Computed values

compound  symmetry  theory  ρ × λ (worst axis) [×10⁻¹⁶ Ω m²]  degree of spin polarization of the current [%]
tetragonal Mn2FeSi  I4/mmm, No. 139  r2SCAN meta-GGA  36.4  8